Calculated properties

r²SCAN gives Au at the coincidence interface of Cu(111) with N-terminated TiN(111) (one solute atom per 0.66 nm², matched at 4:3 surface cells, rotated by 30°, TiN strained by -2.4% and -2.4%) (remark: not checked against measurements; an idealized interface, with no sites tried inside the TiN) a fracture-surface segregation energy of a solute in Cu, from a bulk substitutional site to the Cu fracture surface, negative if bound of -0.63 eV.

PBEsol gives Ge at the Σ9 (221)[1-10] symmetric tilt grain boundary in fcc Cu (one solute atom per 0.77 nm²) (remark: the same calculation in r2SCAN missed its lab check) a lowest segregation energy, referenced to a substitutional site in bulk Cu (negative values favour segregation) of -0.24 eV.